DFT results

Compound  Functional  Remark  Result
In_Si defect coordinated to 2 Ti and 3 Si at site 3 in plane 1 of Si/a-Ti₀.₅₀Si₀.₅₀ junction sample 10  a tunnelling model on r2SCAN (VASP, relaxed)  -  decimal logarithm of the specific contact resistivity in ohm cm² -8.72
Si⁰–Si²⁺–O diffusion pathway for arsenic at the interface between (001) silicon and SiO₂ (model A, entry 32: Si–Si = 2.36 Å, Si–O–Si = 142°) subjected to -1.2% strain  hybrid DFT (HSE06)  -  ΔEf referenced to the same atom in the Si crystal 2.67 eV; E_final − E_initial for the jump 0.288 eV; diffusion barrier 0.664 eV
oxygen on the (111) face of rhodium after a 5-langmuir dose of O₂ at 300 K  the mean of r2SCAN and BEEF-vdW  -  Ead of the most recently adsorbed O atoms -1.83 eV; E_ads,avg(O) -1.89 eV
Ru (202̄1) GB with a vacancy at the compressed site  LDA (SIESTA, on a learned potential's structure, single-ζ)  -  resistance-area product 0.5513 fΩ m²
substitutional Sn on Si site 10 (7 Ti and 2 Si neighbors) in the film of the amorphous Ti₀.₆₂Si₀.₃₈/Si contact (sample 4)  PET-MAD (a learned potential, unrelaxed)  -  bulk-to-site segregation energy 1.39 eV
(10-11) grain boundary in Ru with O in hole 2 and O for its roomy atom and O for its tight atom, in a 4-fold cell  PET-MAD (a learned potential)  -  ΔE_seg per defect -0.632 eV; grain boundary energy (GBE) -0.177 J m-2; grain boundary excess volume 0.635 Å
oxygen on a monolayer of Ni on Cu on Ru(0001) at -4.9% strain  the mean of r2SCAN and BEEF-vdW  may be unconverged  adsorption-induced work-function shift ΔΦ at θ = 1/4 ML 0.64 eV
substitutional S at the Ge site with 8 Ti and 2 Si neighbours (site 3) in the amorphous layer of the a-Ti₀.₆₂(Si,Ge)0.38/Si₀.₅Ge₀.₅ contact (sample 4)  PET-MAD (a learned potential, unrelaxed)  -  bulk-to-site segregation energy -2.12 eV
Sb_Si at the a-Ti₀.₅₀(Si,Ge)0.50/Si₀.₅Ge₀.₅ contact (sample 21, plane 4, site 1, neighbours: 1 Ge, 3 Si)  PET-MAD (a learned potential, unrelaxed)  -  bulk-to-site segregation energy -0.0563 eV
O-segregated Σ11(113) GB of Cu (2× cell, interstitial position 1)  DFT (r2SCAN)  -  ΔE_seg per defect -0.659 eV; grain boundary energy (GBE) -0.142 J m-2; grain boundary excess volume 0.426 Å
P_Si in the film at the a-Ti₀.₅₀(Si,Ge)0.50/Si₀.₅Ge₀.₅ interface (sample 17, site 3, neighbors: 3 Ti, 1 Ge, 2 Si)  HSE06+SOC  -  bulk-to-site segregation energy -1.07 eV; ΦBn shift 0.00441 eV
Sb for Si in plane 4 (site 2, with 4 Si as neighbours) at a contact of amorphous Pt0.50Si0.50 on Si, sample 1  r2SCAN (VASP, relaxed)  -  bulk-to-site segregation energy -0.592 eV; ΦBn shift -1.10 eV; ΔV (doped − undoped) 7.86 Å³